Computed values

- double Sc-for-Ga substitution, as a pair, at the (101̄0)-plane 180° domain wall in wurtzite GaN, zigzag IDB*, q = 0, defect sites (0.333, 0.667, 0) and (-0.333, 0.333, -0.5) in the nonpolar parent cell, 1 defect per 99 Å²: r2SCAN+rVV10 minimum Sc bond length at the lowest-energy domain-wall site 2.04 Å, AIM charge of Sc (Bader partitioning) at its optimal site at the domain wall 1.89 e, distance from Sc to its nearest bonded neighbour in the preferred domain 2.05 Å, QTAIM (Bader) net charge of Sc in its favored domain 1.89 e